Computed values

Task: estimate the DFT (r2SCAN) result for an O atom (neighbours In at 2.09 Å (which has 5 O), In at 2.12 Å (6 O), In at 2.20 Å (5 O), In at 2.39 Å (5 O); 2.7 Å from the defect) at interstitial H (charge -1; as H on metal; nearest metals In at 1.8 Å, In at 2.3 Å, In at 2.4 Å, In at 3.6 Å and In at 3.7 Å) in amorphous In-Zn-O with In:Zn = 5:1 (remark: not checked against measurements; a learned potential made the glass; usually not the lowest form at this charge; includes a lasting rearrangement of the glass; without the cell's charged background, about 0.2 eV higher per unit of positive charge; with the core hole its sign may differ).
Answer: initial-state O 1s binding-energy shift (relative to its element's mean in the defect-free film) 0.42 eV and initial-state O 1s binding-energy shift (relative to the same atom without the defect) 0.65 eV

Q: What does DFT (r2SCAN) give for an O atom (bonded to 4 Zn; 2.62 Å from the defect) at interstitial H (charge -1; as H on metal; nearest metals Zn at 1.7 Å, Zn at 1.8 Å, Zn at 2.3 Å, Zn at 2.4 Å and Zn at 2.7 Å) in amorphous Ga-Zn oxide (Ga:Zn = 1:1) (remark: not checked against measurements; a learned potential made the glass; usually not the lowest form at this charge; includes a lasting rearrangement of the glass; without the cell's charged background, about 0.2 eV higher per unit of positive charge; with the core hole its sign may differ)?
A: The initial-state O 1s binding-energy shift (relative to its element's mean in the defect-free film) is -0.47 eV and the initial-state O 1s binding-energy shift (relative to the same atom without the defect) is -0.15 eV.

Q: What does DFT (r2SCAN) give for an O atom (bonded to 2 In and 2 Zn; 2.89 Å from the defect) at an O vacancy with one H 3.0 Å away (charge -1; as H on metal; the missing O was bonded to 1 In and 2 Zn; the metals nearest to the vacant site are In at 1.5 Å, Zn at 1.7 Å, Zn at 2.6 Å, Ga at 3.1 Å and Zn at 3.1 Å) in amorphous In-Ga-Zn oxide (In:Ga:Zn = 1:1:4) (remark: not checked against measurements; a learned potential made the glass; metals trap two of the electrons, and in HSE06 such forms are almost never as stable as charge +1; without the cell's charged background, about 0.2 eV higher per unit of positive charge; with the core hole its sign may differ)?
A: The initial-state O 1s binding-energy shift (relative to its element's mean in the defect-free film) is -0.30 eV and the initial-state O 1s binding-energy shift (relative to the same atom without the defect) is -0.21 eV.

Task: estimate the DFT (r2SCAN) result for an O atom (neighbours Ga at 1.81 Å (which has 4 O), Ga at 1.89 Å (5 O), Ga at 2.00 Å (4 O); 2.4 Å from the defect) at an O vacancy with one H 4.1 Å away (charge +1; as H on metal; the missing O was bonded to 3 Ga; the metals nearest to the vacant site are Ga at 2.2 Å, Ga at 2.6 Å, Ga at 2.9 Å, Ga at 3.1 Å and Ga at 3.1 Å) in amorphous In-Ga-O with In:Ga = 1:5 (remark: not checked against measurements; a learned potential made the glass; without the cell's charged background, about 0.2 eV higher per unit of positive charge; with the core hole its sign may differ).
Answer: initial-state O 1s binding-energy shift (relative to its element's mean in the defect-free film) -0.19 eV and initial-state O 1s binding-energy shift (relative to the same atom without the defect) -0.91 eV

Q: What does DFT (r2SCAN) give for an O atom (bonded to 1 In and 2 Ga; 3.38 Å from the defect) at interstitial H (charge +1; as a hydroxyl; nearest metals Ga at 2.4 Å, In at 2.5 Å, Ga at 2.5 Å, Ga at 2.8 Å and Ga at 3.0 Å) in amorphous oxide with a metal composition of In:Ga:Zn = 2:3:1 (remark: not checked against measurements; a learned potential made the glass; includes a lasting rearrangement of the glass; without the cell's charged background, about 0.2 eV higher per unit of positive charge; with the core hole its sign may differ)?
A: The initial-state O 1s binding-energy shift (relative to its element's mean in the defect-free film) is 0.12 eV and the initial-state O 1s binding-energy shift (relative to the same atom without the defect) is 0.06 eV.

Q: What does DFT (r2SCAN) give for an O atom (bonded to 2 Ga and 1 Zn; to 3 Ga and 1 Zn without the defect; 3.47 Å from the defect) at an O vacancy with one H 3.3 Å away (charge -1; as H on metal; the missing O was bonded to 2 Ga and 1 Zn; the metals nearest to the vacant site are In at 1.5 Å, Ga at 1.8 Å, Zn at 2.1 Å, In at 3.2 Å and Ga at 3.3 Å) in amorphous oxide with a metal composition of In:Ga:Zn = 1:2:1 (remark: not checked against measurements; a learned potential made the glass; metals trap two of the electrons, and in HSE06 such forms are almost never as stable as charge +1; without the cell's charged background, about 0.2 eV higher per unit of positive charge; with the core hole its sign may differ)?
A: The initial-state O 1s binding-energy shift (relative to its element's mean in the defect-free film) is -0.11 eV and the initial-state O 1s binding-energy shift (relative to the same atom without the defect) is -0.36 eV.

Q: What does DFT (r2SCAN) give for an O atom (bonded to 4 In; 3.51 Å from the defect) at interstitial H (charge +1; as a hydroxyl; nearest metals In at 2.5 Å, In at 2.7 Å, In at 2.9 Å, In at 3.0 Å and In at 3.1 Å) in amorphous In-Ga-O with In:Ga = 3:1 (remark: not checked against measurements; a learned potential made the glass; without the cell's charged background, about 0.2 eV higher per unit of positive charge; with the core hole its sign may differ)?
A: The initial-state O 1s binding-energy shift (relative to its element's mean in the defect-free film) is 0.27 eV and the initial-state O 1s binding-energy shift (relative to the same atom without the defect) is 0.44 eV.

Q: What does DFT (r2SCAN) give for an O atom (bonded to 2 In and 1 Ga; 3.76 Å from the defect) at interstitial H (charge -1; as H on metal; nearest metals In at 1.9 Å, In at 1.9 Å, Ga at 2.3 Å, In at 3.2 Å and Ga at 3.3 Å) in amorphous In-Ga-O with In:Ga = 2:1 (remark: not checked against measurements; a learned potential made the glass; usually not the lowest form at this charge; without the cell's charged background, about 0.2 eV higher per unit of positive charge; with the core hole its sign may differ)?
A: The initial-state O 1s binding-energy shift (relative to its element's mean in the defect-free film) is 0.03 eV and the initial-state O 1s binding-energy shift (relative to the same atom without the defect) is -0.22 eV.